Calculated properties

HSE06 + spin-orbit coupling run on S for Si in plane 1 (site 1, with 2 Ti and 3 Si as neighbours) at a contact of amorphous Ti0.33Si0.67 on Si, sample 1 finished: segregation energy from the bulk = -1.60 eV, shift of the electron barrier = -0.262 eV
PET-MAD (a learned potential) run on atom of boron moving along Si(III)–O–Si(IV) over the 115° Si–O–Si bridge (no. 1) at a rough interface between (001)-oriented silicon and SiO₂ at a strain of +0.4% finished: energy change in the hop = -0.491 eV, migration barrier = 0.774 eV
CCSD(T) at the basis limit run on reaction in which SnI₂ inserts into the bond between H₃Sn and OH finished: binding energy of the complex = 88.35 kJ/mol, insertion barrier = 12.73 kJ/mol, reaction energy = -53.46 kJ/mol
DFT-r2SCAN run on a Σ5(310) grain boundary in W finished: boundary energy = 2.39 J/m², excess volume = 0.315 Å, specific resistance = 1.072 fΩ m²
a tunnelling model on r2SCAN (VASP, relaxed, k points: 4) run on aluminum replacing silicon at site 1 (surrounded by 2 Ge and 2 Si) in atomic layer 5 of sample 2 of an amorphous Ti₀.₅₀(Si,Ge)0.50 contact on Si₀.₅Ge₀.₅ finished: log10 of the contact resistivity in Ω cm² = -9.40
CCSD(T) at the basis limit run on H₃Si–OSi(OH)₃ finished: Si-O bond energy = 5.769 eV, reaction energy with an F atom = -0.762 eV, reaction energy with a CF radical = -1.107 eV
r2SCAN (our DFT code, free layers: 2, k points: 12, layers: 5, vacuum ang: 18) run on O/Ag(111) (ε = +1%) finished: O adsorption energy at 1/4 ML = -0.686 eV, O adsorption energy from 1/4 to 1/2 ML = 0.41 eV, O adsorption energy from 1/2 to 1 ML = 1.57 eV, change in work function at 1/4 ML = 1.11 eV, upright O vibration at 1/4 ML = 371 cm⁻¹
PET-MAD (a learned potential) run on Si hopping along Si³⁺-O-Si⁴⁺ at a Si(110)/SiO2 interface, model C (across 33: Si-O-Si 156°) finished: formation energy relative to the atom in crystalline Si = 3.79 eV, migration barrier = 1.73 eV
PET-OMATPES (a learned potential) run on a Σ7(123) grain boundary in Co, second form, with P in hole 1 and B in hole 2 and B in hole 3 finished: segregation energy per defect = -1.64 eV, boundary energy = -1.87 J/m², excess volume = 0.811 Å
LDA (SIESTA, unrelaxed, basis: double-ζ polarised, transmission mesh ang: 130) run on a Σ11(332) grain boundary in Cu with O in hole 1 finished: specific resistance = 0.4747 fΩ m²
a tunnelling model on HSE06 + spin-orbit coupling run on Se_Si at the a-Pt₀.₅₀Si₀.₅₀/Si contact (plane 1, site 1, 4 Si neighbours, sample 1) finished: log10 of the contact resistivity in Ω cm² = -9.10
CCSD(T) at the basis limit run on insertion reaction of SiCl₂ with the H₃Si-Cl bond finished: binding energy of the complex = 14.97 kJ/mol, insertion barrier = 49.36 kJ/mol, reaction energy = -146.61 kJ/mol